First-principles data

Q: What does HSE give for Pt2Pd2In (Immm)?
A: The density of states within about 0.2 eV of the Fermi level is 0.458 states/eV per atom.

Q: What does LDA give for Ti2Sn (P6_3/mmc)?
A: The density of states within about 0.2 eV of the Fermi level is 0.590 states/eV per atom.

Task: estimate the r²SCAN result for Rh2ZnAl (Fm-3m).
Answer: density of states within about 0.2 eV of the Fermi level 0.260 states/eV per atom, mean Fermi velocity 8.419 10⁵ m/s, Drude plasma energy (mean over directions) 6.189 eV and resistivity times mean free path, ρλ (mean over directions) 11.46 10⁻¹⁶ Ω m²

Q: What does SCAN+rVV10 give for Ti3Sn (Pm-3n) (remark: doubtful: the average over energy may be far from the value at the Fermi level itself, and can even change the other way)?
A: The density of states within about 0.2 eV of the Fermi level is 1.581 states/eV per atom.